Computed values

PBEsol predicts that an SnS-type monolayer of SnSiSe2 (Si and Se above, Sn and Se below) (relaxed from a polar start) (remark: not checked against measurements; another form is lower than the polar one) has a unit-cell length along the armchair direction of 4.307 Å, a lattice parameter in the zigzag direction of 3.972 Å, a thickness measured from the bottom atomic plane to the top atomic plane of 2.66 Å, a polar displacement of the metal atoms along the armchair direction of 0.340 Å, an in-plane component of the 2D polarization of 328 pC/m and an electric potential of the vacuum above relative to the vacuum below of -0.780 V.
rev-vdW-DF2 predicts that the OH-covered Al/Cu-terminated θ-CuAl$_{2}$(101) surface (slab cell with a surface area of 1.41 nm²) has an eΦ at an adsorbate coverage of 0.7 per nm² of 4.39 eV and an average net Bader charge on each adsorbate at 0.7 nm^-2 of -0.81 e.